Simulation summary

In2Se3 (Cc), In on Se's site, site 4a at 0.12 0.42 0.35; r2SCAN+rVV10 with HSE06 band edges (remark: further charges may be stable); E_ZPL (electron capture, initial charge +2) 1.29 eV; reorganization energy for electron capture by the q = +2 defect 0.43 eV; mean phonon energy E_ph for capture of an electron by the +2 charge state 17 meV; classical electron capture barrier for charge state +2 0.42 eV; luminescence band maximum for radiative capture of an electron by the defect with charge +2 0.86 eV; emission linewidth at 300 K for electron capture by the +2 charge state 0.36 eV
ScSi₀.₂₆₇Ge₀.₇₃₃ (Cmcm), random substitutional alloy; DFT (r2SCAN); V/N 18.8 Å3/atom